According to MACE-MPA-0+D3(BJ) (machine-learned potential), TiSiO4 [F-43m] has a longitudinal speed of sound in a polycrystal of 8.686 km/s, a transverse speed of sound in a polycrystal of 3.729 km/s and an elastic Debye temperature of 456.8 K.

According to DFT-PBEsol, NbV2MoS6 (niobium vanadium molybdenum sulfide) [R3] has a density of states within about 0.2 eV of the Fermi level of 0.689 states/eV per atom.

At the DFT (LDA) level, Ru2AsSe [Pmm2] shows a density of 9.327 g/cm³, a mean distance to the nearest neighbour of 2.450 Å, a lattice constant a of 2.969 Å, a lattice constant b of 3.357 Å, a lattice constant c of 6.358 Å and a mean distance from the Se site to its 6 nearest neighbours of 2.639 Å.

According to DFT-PBE, L12 PtNi3 [Pm-3m] (at 4 GPa) (remark: without LO-TO splitting) has a highest zone-center phonon of 259 cm-1.

According to MACE-MPA-0 (machine-learned potential), Ti3CN2 [Immm] has a volume of 10 Å³/atom.

At the DFT (r2SCAN) level, PbHgAsBr [R3m] shows a formation energy of -0.3 eV/atom.

According to DFT (r2SCAN), CsNaBeF4 (cesium sodium beryllium fluoride) [P63] has a density of 3.212 g/cm³, a lattice constant c of 9.373 Å and a mean distance from the Cs site to its 9 nearest neighbours of 3.125 Å.

At the DFT-PBE level, Rh2Cu3Al3 intermetallic [P-6m2] shows a density of 6.776 g/cm³, a mean distance to the nearest neighbour of 2.458 Å, a lattice constant a of 4.202 Å, a lattice constant c of 7.652 Å and a mean distance from the Rh site to its 11 nearest neighbours of 2.621 Å.